Computed values

Mn₃CuZn₄ [No. 229] (-3% (111) biaxial strain, out-of-plane dimension fixed) was studied in SevenNet-0 (machine-learned potential), where its E_strained − E_unstrained equals 15.23 meV atom⁻¹ and its average in-plane normal stress (+ tensile, − compressive) equals -5.961 GPa.

Within PET-OMAD-S (machine-learned potential), MgZn₃O₄ [No. 156] (biaxial ε∥ = +2%, (0001) plane) is found to have an E_strained − E_unstrained of 5.930 meV atom⁻¹ and an average in-plane normal stress (+ tensile, − compressive) of 3.875 GPa.

Within GGA-PBE, a two-dimensional (2D) nanosheet of Sb₂TaNbS₈ (+0.5% equibiaxial in-plane strain) is found to have an E_strained − E_unstrained of 0.555 meV atom⁻¹ and an average in-plane stress (tensile positive) of 0.444 N/m.

CdHgSSe [No. 160] (+1.6% [0001] uniaxial strain) was studied in GGA-PBEsol, where its E_strained − E_unstrained equals 1.346 meV atom⁻¹ and its uniaxial normal stress (compression negative) equals 1.019 GPa.

Cs₂SbCl₆ [No. 141] (biaxial ε∥ = -4.5%, (100) plane) was studied in GGA-PBEsol, where its E_strained − E_unstrained equals 10.54 meV atom⁻¹ and its average in-plane normal stress (+ tensile, − compressive) equals -1.321 GPa.

Within optB86b-vdW, Cd₂AsCl [No. 156] (biaxial ε∥ = -1%, (0001) plane) is found to have an E_strained − E_unstrained of 1.739 meV atom⁻¹ and an average in-plane normal stress (+ tensile, − compressive) of -0.817 GPa.

Within MACE-MPA-0 (machine-learned potential), HfZr₂Nb₂C₂N₃ [No. 44] (+1.6% [100] uniaxial strain) is found to have an E_strained − E_unstrained of 3.171 meV atom⁻¹ and a uniaxial normal stress (compression negative) of 5.324 GPa.

CoPtPd₂Si₄ [No. 6] (-0.75% [001] uniaxial strain) was studied in MACE-MPA-0 (machine-learned potential), where its E_strained − E_unstrained equals 0.347 meV atom⁻¹ and its uniaxial normal stress (compression negative) equals -1.046 GPa.

Ba₂CaNb₃O₉ [No. 65] (+2% [100] uniaxial strain, lateral dimensions fixed) was studied in PET-OMAD-S (machine-learned potential), where its E_strained − E_unstrained equals 4.446 meV atom⁻¹ and its uniaxial normal stress (compression negative) equals 5.348 GPa.

Within EAM (force field), W₃Mo₂ [No. 12] (biaxial ε∥ = -0.8%, (001) plane) is found to have an E_strained − E_unstrained of 3.369 meV atom⁻¹ and an average in-plane normal stress (+ tensile, − compressive) of -4.285 GPa.

Within PET-OMAD-S (machine-learned potential), TiS [P-6m2] (+2% uniaxial strain along [0001]) is found to have an E_strained − E_unstrained of 5.201 meV atom⁻¹ and a uniaxial normal stress (compression negative) of 5.692 GPa.

cubic SrHfO3 [Pm-3m] (+1.6% uniaxial strain along [110]) was studied in optB88-vdW, where its E_strained − E_unstrained equals 2.640 meV atom⁻¹ and its uniaxial normal stress (compression negative) equals 3.807 GPa.